Calculated properties

## reaction Ru(chd)(CO)2* → Ru(CO)2* + chd* on Ru(10-11), chd: 1,3-cyclohexadiene
harmonic transition-state theory on r2SCAN+rVV10//rev-vdW-DF2 results
remark: the same calculation in rev-vdW-DF2 missed its lab check on barriers; only an estimate, as no saddle converged
log10(k_1/s⁻¹), forward step, T = 200 °C: 6.3
log10(k_1/s⁻¹), forward step, T = 300 °C: 7.6
log10(k_1/s⁻¹), forward step, T = 400 °C: 8.6
base-10 logarithm of the per-site reverse rate constant in s⁻¹ at 300 °C and unit coverages: 1.1

## BO* dissociation to B* and O* on the Mo(111) surface
harmonic transition-state theory on r2SCAN+rVV10//rev-vdW-DF2 results
remark: the same calculation in rev-vdW-DF2 missed its lab check on barriers
log10(k_1/s⁻¹), forward step, T = 200 °C: 2.9
log10(k_1/s⁻¹), forward step, T = 300 °C: 4.6
log10(k_1/s⁻¹), forward step, T = 400 °C: 5.8
base-10 logarithm of the per-site reverse rate constant in s⁻¹ at 300 °C and unit coverages: 7.0